HSE06 on r2SCAN geometries predicts that an O atom (bonded to 3 In and 1 Ga; 3.03 Å from the defect) at an O vacancy holding two H (charge +2; as one H on metal and a hydroxyl; the missing O was bonded to 2 Ga and 1 Zn; nearest metals Ga at 1.8 Å, Zn at 1.9 Å, Ga at 2.8 Å, Ga at 3.2 Å and In at 3.5 Å) in amorphous In-Ga-Zn oxide (In:Ga:Zn = 10:1:1) (remark: such values missed their lab check; a learned potential made the glass) has a ¹⁷O C_Q of 3.43 MHz.
r2SCAN+rVV10 predicts that a surface Ta atom (bonded to 10 Ta, and to 2 F of the adsorbate; 0.1 Å above the adsorbate-free surface's top heavy atom) beside reacted XeF2 (split into Xe (with no bond to the surface) and 2 × F (on Ta)) on clean Ta(110) (coverage 0.81 × 10¹⁴ cm⁻²) (remark: other products may be lower) has a shortest Ta–Ta bond of 2.79 angstrom, a largest bonded Ta–Ta distance of 3.33 angstrom, a minimum substrate–adsorbate bond length d(Ta–F) of 2.19 angstrom and a maximum Ta–F bond distance to the adsorbate of 2.22 angstrom.
r2SCAN predicts that an O atom (bonded to 1 Ga and 2 Zn; 3.59 Å from the defect) at an O vacancy (charge +2; the missing O was bonded to 4 Zn; nearest metals Zn at 2.5 Å, Zn at 2.6 Å, Zn at 2.6 Å, Zn at 2.9 Å and Zn at 3.0 Å) in a-In–Ga–Zn–O with cation ratio In:Ga:Zn = 5:1:6 (remark: such values missed their lab check; a learned potential made the glass) has a ¹⁷O C_Q of 5.91 MHz and an electric field gradient asymmetry parameter of 0.04.
HSE06 ΔSCF on r2SCAN geometries predicts that an O atom (neighbours Zn at 1.88 Å (which has 4 O), Zn at 1.96 Å (3 O), Ga at 1.98 Å (6 O), Zn at 2.09 Å (4 O); 2.62 Å from the defect) at interstitial H (charge -1; as H on metal; nearest metals Zn at 1.6 Å, Zn at 1.8 Å, Zn at 2.9 Å, In at 3.3 Å and Ga at 3.5 Å) in a-In–Ga–Zn–O with cation ratio In:Ga:Zn = 1:2:1 (remark: not checked against measurements; a learned potential made the glass; usually not the lowest form at this charge; includes a lasting rearrangement of the glass; without the cell's charged background, about 0.2 eV higher per unit of positive charge) has an O 1s XPS binding energy shift vs. the mean over O atoms in the defect-free film of -0.25 eV.
optB86b-vdW gives a parallel bilayer of H-WTe2 on HfS2 sliding from AbC AbA to AbC BcB stacking (site order bottom to top, uppercase = anion, coherently strained layers) (remark: not checked against measurements; rough, as the gap is nearly or fully closed) a change in the electrostatic potential offset (upper vacuum plateau minus lower) of -27.4 mV and a magnitude of ΔP_2D/2 on switching (out-of-plane dipole per unit area) of 0.121 pC/m.
r2SCAN+rVV10 gives the reaction Zr-O + H2S → Zr-SH + H-O of one molecule with one Zr-O bond in ZrO2 (amorphous) (at one 2.23 Å bond picked for a low transition state, with the attacked Zr bonded to 6 O, and the leaving O to 4 Zr at angles of 96°, 100° and 121° to the bond, in the product) (remark: a learned potential made the glass; other bonds change too; the attacked bond doesn't fully break) a QTAIM charge of the attacked Zr center of 2.61 e, a QTAIM charge of the leaving O atom of -1.36 e, an atoms-in-molecules (AIM) net charge of the molecule's sulfur of -0.70 e and a transferred-H Bader charge of 0.60 e.
r2SCAN-D4//rev-vdW-DF2 predicts that solid Pt(C8H8F6NO2)2 (C8H8F6NO2 has SMILES COCCN=C(C=C([O-])C(F)(F)F)C(F)(F)F) (ordered model of a disordered molecular solid, space group P-1, 2 formula units in the primitive cell, assumed isostructural with the palladium analog) (remark: the same calculation in rev-vdW-DF2 missed its lab check on differences between like compounds; melting and decomposition are ignored; this method overstates metal-organics' vapor pressures, on average over tenfold) has a log10(p_vap/Pa) at 25 °C of -3.4, a log10(p_vap/Pa) at 75 °C of -0.1, a log10(p_vap/Pa) at 125 °C of 2.3, a log10(p_vap/Pa) at 175 °C of 4.2 and a T_sub(P_vap = 1 Torr) of 394 K.
PBEsol predicts that the band of the C-C stretch of CH bonded to two C and Mg (the lower in wavenumber of 2 such; one mode per cell) at the reacting site after the step O-SiMe3* + MgCp2 → O-Mg(C5H5)* + Si(C5H5)Me3 (earlier: SiMe3(NMe2) binds at O-H and loses NMe2 as HNMe2) on α-cristobalite SiO2(101) with 4.9 single silanols per nm² (1.6 nm² cell) (remark: not checked against measurements; the product may have lower forms) has an infrared band strength per cell for out-of-plane polarisation of 0.3 km/mol.